First-principles data

1. tetragonal GaSb in No. 136: r2SCAN+rVV10 mass per unit volume 5.29 g cm⁻³; vs experimental value: GaSb (F-43m): density = 5.6137 g/cm³ (single crystal, 298 K)
2. rhombohedral SrAu4Ga2Al in No. 166: r2SCAN (remark: elastically unstable) mass per unit volume 10.7 g cm⁻³
3. Sr2SnS4 in P21/m: r2SCAN+rVV10 mass per unit volume 3.76 g cm⁻³; vs experimental value: Sr2SnS4 (orthorhombic): density = 3.66 g/cm³ (calculated from larger X-ray cell)
4. monoclinic Pd5Te2 in No. 12: r2SCAN mass per unit volume 10.7 g cm⁻³
5. UNi2As2 in P4/nmm: r2SCAN mass per unit volume 10.4 g cm⁻³
6. monoclinic SrTiF5 in No. 15: r2SCAN+U (remark: elastically unstable) mass per unit volume 4.12 g cm⁻³
7. tetragonal La2PtZn3Ge4 in No. 115: r2SCAN mass per unit volume 8.14 g cm⁻³
8. rhombohedral La3MgIr8 in No. 160: r2SCAN mass per unit volume 14.8 g cm⁻³
9. tetragonal CrMn2Fe5 in No. 139: r2SCAN mass per unit volume 7.43 g cm⁻³
10. tetragonal ordered MgIn0.25Ga3.75 in No. 123: r2SCAN mass per unit volume 5.71 g cm⁻³
11. Au5In2Sn2 in C2/m: r2SCAN mass per unit volume 12.5 g cm⁻³
12. VO2(M1): r2SCAN+U mass per unit volume 4.64 g cm⁻³; vs experimental value: density = 4.65 g/cm³
13. tetragonal ZrAg2 in No. 139: r2SCAN (remark: elastically unstable) mass per unit volume 8.99 g cm⁻³
14. monoclinic ZrGa2Al3 in No. 15: r2SCAN (remark: elastically unstable) mass per unit volume 5.09 g cm⁻³
15. orthorhombic MgZn6Ga2 in No. 71: r2SCAN (remark: elastically unstable) mass per unit volume 6.33 g cm⁻³
16. rhombohedral Cs2KAl3F12 in No. 166: r2SCAN (remark: elastically unstable) mass per unit volume 3.77 g cm⁻³
17. Fe2SbAs3 in Pm: r2SCAN mass per unit volume 7.38 g cm⁻³
18. tetragonal YW2Si2 in No. 139: r2SCAN mass per unit volume 9.72 g cm⁻³
19. rhombohedral PtCu6 in No. 166: r2SCAN mass per unit volume 11.3 g cm⁻³
20. tetragonal Ca2FeSbO6 in No. 87: r2SCAN+U mass per unit volume 5.00 g cm⁻³
21. cubic Ba2PdPtZn6 in No. 225: r2SCAN mass per unit volume 6.88 g cm⁻³
22. tetragonal Ba2Cu3CmO6 in No. 123: r2SCAN+U mass per unit volume 7.45 g cm⁻³, total moment μ_tot 0.00 μB per formula unit, formation energy with SOC -2.115 eV per atom
23. monoclinic C4H4N2 in No. 14: r2SCAN+rVV10 mass per unit volume 1.40 g cm⁻³
24. tetragonal BaPdAuSn2 in No. 129: r2SCAN mass per unit volume 8.83 g cm⁻³
25. orthorhombic Eu2AuGe3 in No. 69: r2SCAN mass per unit volume 8.45 g cm⁻³
26. monoclinic Sr8RhPd2 in No. 12: r2SCAN+rVV10 mass per unit volume 3.72 g cm⁻³
27. trigonal Sc7Zr2 in No. 162: r2SCAN mass per unit volume 3.75 g cm⁻³
28. monoclinic SrPt2GeSb in No. 11: r2SCAN (remark: elastically unstable) mass per unit volume 10.4 g cm⁻³
29. BaLaAgSeS2 in Cmcm: r2SCAN+rVV10 (remark: elastically unstable) mass per unit volume 5.36 g cm⁻³
30. monoclinic BaAg2SiTeSe3 in No. 8: r2SCAN+rVV10 mass per unit volume 5.71 g cm⁻³
31. orthorhombic CsCu2Br3 in No. 63: r2SCAN+rVV10 mass per unit volume 4.96 g cm⁻³
32. tetragonal U2Mn3Si5 in No. 128: r2SCAN mass per unit volume 8.40 g cm⁻³; vs experimental value: density = 8.45 g/cm³ (tetragonal, directly measured, not X-ray)